First-principles data

| Formula | Case | Functional | Remark | Solution energy per Ba, taking up rock-salt BaO and giving off monoclinic ZrO2 [eV per Ba] | Absolute difference in vacuum-level step between the doped and undoped films [eV] |
|---|---|---|---|---|---|
| a free-standing (101) film of 6 cation layers cut from tetragonal (P42/nmc) ZrO2 | indexed on a 3.6 × 3.6 × 5.2 Å cell, bare, doped with 1 Ba for Zr and 1 O vacancy per 45 Å² cell, dopants in the middle layers | PBEsol on r2SCAN+rVV10 geometries | not checked against measurements; includes the doped film's leaving its phase | 0.446 | 0.41 |